Q: What does r2SCAN+rVV10 give for the neutral point defect H$_\text{i}$ in AuPd$_{6}$Fe$_{2}$ (Fmmm) (27-atom supercell, elemental reference states) (remark: doubtful: it includes the strain energy of another functional's geometry)?
A: The formation enthalpy is 0.06 eV.

Q: What does TM give for a neutral Al vacancy (2-fold site) in BaPd2Al9 (P6/mmm) (24-atom cell, from the pure elements) (remark: doubtful: it includes the strain energy of another functional's geometry)?
A: The formation enthalpy is 0.52 eV.

Q: What does HSE06 give for the neutral point defect F$_\text{i}$ in AlIn$_{3}$P$_{3}$As (Cm) (32-atom supercell, elemental reference states) (remark: doubtful: it includes the strain energy of another functional's geometry)?
A: The formation enthalpy is -1.91 eV.

Q: What does r2SCAN give for the neutral point defect V$_\text{Al}$ in Al$_{3}$CuMg$_{3}$Ge$_{2}$ (P31m) (27-atom supercell, elemental reference states)?
A: The formation enthalpy is 0.88 eV.

Q: What does HSE06 give for the neutral point defect V$_\text{S}$ (next to 2 Mo and 1 Ta) in a sheet of Mo$_{2}$TaS$_{6}$ (27-atom supercell, elemental reference states) (remark: doubtful: it includes the strain energy of another functional's geometry)?
A: The formation enthalpy is 2.83 eV.

Q: What does optPBE-vdW give for the neutral point defect O$_\text{i}$ in PtTa$_{3}$ (Pm$\bar{3}$n) (in the tantalum-rich limit, using a cell of 32 atoms) (remark: doubtful: it includes the strain energy of another functional's geometry)?
A: The formation enthalpy is -2.19 eV.

Task: estimate the HSE06 result for a neutral Ga-on-As antisite (site 2 of 8) in In4Ga3AlAs8 (Pm) (32-atom cell, from the pure elements) (remark: doubtful: it includes the strain energy of another functional's geometry).
Answer: formation enthalpy 2.45 eV

Task: estimate the PBEsol result for a neutral vanadium antisite on the titanium site in V$_{2}$TiN (P4/nmm) (32-atom supercell, elemental reference states).
Answer: formation enthalpy 1.15 eV

Q: What does r2SCAN+rVV10 give for the neutral point defect V$_\text{Ca}$ in Mn$_{2}$CaNAs (Cmcm) (30-atom supercell, elemental reference states)?
A: The formation enthalpy is 4.69 eV.

Q: What does LDA give for the neutral point defect V$_\text{Au}$ in SnAg$_{4}$Au$_{4}$ (I4/mmm) (27-atom supercell, elemental reference states) (remark: doubtful: it includes the strain energy of another functional's geometry)?
A: The formation enthalpy is 0.98 eV.

Task: estimate the TM result for the neutral point defect V$_\text{Cu}$ in Cu$_{2}$AgAu (P4/mmm) (32-atom supercell, elemental reference states) (remark: doubtful: it includes the strain energy of another functional's geometry).
Answer: formation enthalpy 0.92 eV

Q: What does PET-MAD-S 1.6 (machine-learned potential) give for the neutral point defect V$_\text{Ti}$ (site 2 of 3) in Pt$_{4}$Ti$_{3}$ZrSi$_{4}$ (Pm) (24-atom supercell, elemental reference states)?
A: The formation enthalpy is 3.02 eV.

Task: estimate the r2SCAN result for the neutral point defect V$_\text{Ca}$ in AuCa$_{2}$Sr (P4/mmm) (32-atom supercell, elemental reference states).
Answer: formation enthalpy 1.43 eV

Task: estimate the rVV10 result for the neutral point defect V$_\text{Se}$ (next to 2 Al and 1 As) in AlAsSe$_{3}$ (C2/m) (30-atom supercell, elemental reference states).
Answer: formation enthalpy 1.68 eV

Task: estimate the LDA result for the neutral point defect Te$_\text{Zn}$ in ZnCd$_{3}$Se$_{2}$Te$_{2}$ (Amm2) (32-atom supercell, elemental reference states) (remark: doubtful: it includes the strain energy of another functional's geometry).
Answer: formation enthalpy 2.23 eV

Task: estimate the TM result for the neutral point defect O$_\text{i}$ in Ta$_{5}$TiC$_{3}$ (R3) (36-atom supercell, elemental reference states) (remark: doubtful: it includes the strain energy of another functional's geometry).
Answer: formation enthalpy -3.15 eV

Q: What does PBEsol give for the neutral point defect V$_\text{O}$ in InCu$_{6}$O$_{8}$Cl (Fm$\bar{3}$m) (32-atom supercell, elemental reference states)?
A: The formation enthalpy is 2.27 eV.

Task: estimate the r2SCAN result for the neutral point defect Ru$_\text{Ir}$ in Al$_{3}$Cu$_{2}$Ir$_{2}$Ru$_{3}$ (P$\bar{1}$) (30-atom supercell, elemental reference states).
Answer: formation enthalpy 0.66 eV

Task: estimate the r2SCAN+SOC result for the neutral point defect Cu$_\text{Ir}$ in Cu$_{4}$IrHf (F$\bar{4}$3m) (24-atom supercell, elemental reference states) (remark: doubtful: it includes the strain energy of another functional's geometry).
Answer: formation enthalpy 0.79 eV

Task: estimate the HSE06 result for the neutral point defect He$_\text{i}$ in Al$_{5}$Ti$_{4}$ (I4/mmm) (in the aluminum-rich limit, using a cell of 27 atoms) (remark: doubtful: it includes the strain energy of another functional's geometry).
Answer: formation enthalpy 2.44 eV

Q: What does r2SCAN+SOC give for the neutral point defect Mo$_\text{W}$ in ordered W$_{0.5}$Mo$_{0.5}$Si (P4mm) (32-atom supercell, elemental reference states) (remark: doubtful: it includes the strain energy of another functional's geometry)?
A: The formation enthalpy is -0.33 eV.

Q: What does LDA give for the neutral point defect V$_\text{Ge}$ (site 7 of 9) in ordered Sn$_{0.3125}$Ge$_{0.5625}$Si$_{0.125}$ (Cm) (48-atom supercell, elemental reference states) (remark: doubtful: it includes the strain energy of another functional's geometry)?
A: The formation enthalpy is 2.80 eV.

Q: What does rVV10 give for the neutral point defect V$_\text{P}$ in MgCaP (I4/mmm) (30-atom supercell, elemental reference states) (remark: doubtful: it includes the strain energy of another functional's geometry)?
A: The formation enthalpy is 3.44 eV.

Task: estimate the PBEsol result for a neutral K vacancy in KMnF2Cl2 (C2/m) (24-atom cell, from the pure elements) (remark: not the ground state).
Answer: formation enthalpy 4.36 eV